Si3GeN4SeO (P1), under biaxial strain of +1.5% in the (100) plane, other dimensions fixed / DFT-r2SCAN (remark: doubtful) / harmonic average of the effective mass of holes over crystal directions: 3.511 m₀
brucite (MgH2O2) / GW (G0W0@PBE) / calculated direct band gap: 7.590 eV
Li4Cl3Br (C2/m), under biaxial strain of +2.4% in the (010) plane, other dimensions fixed / DFT-PBE / effective mass of electrons: 0.40 m₀
MnCo3 (Pm-3m), on the lattice of MnZn3 / PET-OMat-S (machine-learned potential) (remark: without LO-TO splitting) / highest optical phonon frequency at Γ: 218 1/cm
MnNiAl4 (I4/mmm) / SevenNet-0 (machine-learned potential) / isotropic shear modulus μ (Hill approximation): 36.83 GPa / VRH-averaged elastic modulus E: 100.7 GPa
Li2PbGeS4 (I-4), biaxially strained by -2% in the (001) plane / PBE+D3(BJ) / harmonic average of the effective mass of holes over crystal directions: 0.989 m₀
Hf2NbN2 (R3m) / PET-OMAD-S (machine-learned potential) / E_form: -1.49 eV per atom
CoPdNi2Ge4 (Pm), -1.2% biaxial strain in the (001) plane / DFT-PBEsol / d_max from Ge to its first coordination shell: 2.740 Å / ε⊥ (normal to the (001) plane): 1.417 %
silver (Fm-3m) / PBE+D3(BJ) / Debye temperature from elastic wave velocities: 245.2 K [measured: Debye temperature 215 K (fcc, 298 K)]
TaMoS3Se (P3m1), biaxially strained by +1% in the (0001) plane / DFT (LDA) / D(E) averaged from about 0.2 eV below to about 0.2 eV above EF: 0.426 states/eV per atom
Ta4WN5 (P-6m2) / DFT (LDA) / D(E) averaged from about 0.2 eV below to about 0.2 eV above EF: 0.237 states/eV per atom
cadmium diarsenide (Pna21) / DFT-r2SCAN / V/N: 27.5 Å3/atom
platinum silicide (P63/mmc) / revPBE (remark: doubtful: it includes the strain energy of another functional's geometry) / total-energy difference E − E_Pnma: 90.13 meV per atom
BiAlO3 (Cm) / DFT-PBEsol (remark: doubtful) / harmonic average of the effective mass of holes over crystal directions: 1.014 m₀
C14 TaFe2 / DFT-PBE / density: 12.40 g/cm^3 / mean nearest-neighbour (NN) spacing: 2.526 Å / a: 4.799 Å / c-axis lattice parameter: 7.856 Å / average of the 16 shortest interatomic distances from the Ta site: 2.846 Å [measured: a = 4.825, c = 7.875 Å (C14)]
ZrHf3Si4 (Pc) / DFT (LDA) / calculated band gap Eg: 0.00 eV
Hf4N4SO (Cm) / DFT-PBE / V/N: 20.7 Å3/atom
YSc2In2N5 (I4mm) / DFT-PBEsol / a: 3.277 Å / c-axis lattice parameter: 23.16 Å / density: 6.388 g/cm^3 / mean nearest-neighbour (NN) spacing: 2.255 Å
MnCoPtPd (Pmm2) / DFT-PBEsol / D(E) averaged from about 0.4 eV below to about 0.4 eV above EF: 1.039 states/eV per atom / largest local magnetic moment (spin contribution): 3.568 μB
SnZrS2 (R-3m), at p = 1 GPa / DFT (LDA) / D(E) averaged from about 0.2 eV below to about 0.2 eV above EF: 0.544 states/eV per atom / ⟨vF⟩: 5.659 10⁵ m/s
Co6ZnGeC2 (P4/mmm), -1.6% biaxial strain in the (001) plane / DFT-PBEsol / D(E) averaged from about 0.2 eV below to about 0.2 eV above EF: 0.581 states/eV per atom
Ag2TaNbO6 (R3), biaxially strained by +2% in the (0001) plane / DFT-PBEsol / V/N: 12.2 Å3/atom
In2Al5As7 (I-4m2) / PET-MAD-S 1.6 (machine-learned potential) / elastic stiffness constant C44: 45.69 GPa
HfPtS4 (P2/m), +2% biaxial strain in the (100) plane, other dimensions held / PET-OMAD-S+D3(BJ) (machine-learned potential) (remark: without LO-TO splitting) / highest optical phonon frequency at Γ: 337 1/cm